Computed values

formula  functional  remark  adatom–Cu bond length (shortest) at the lowest-barrier diffusion transition state [Å]  saddle-point height over the outermost atom of the clean surface, lowest-energy hopping path [Å]  atoms-in-molecules (AIM) charge at the saddle point of the minimum-barrier hop [e]  abs(ms) of the adatom from Hirshfeld partitioning, saddle point of the lowest-barrier hop [Bohr magnetons]
single copper adatom on copper (111) with platinum on a quarter of the top-layer lattice sites  r2SCAN+rVV10  the added element's arrangement is assumed  2.32  1.77  0.14  0.00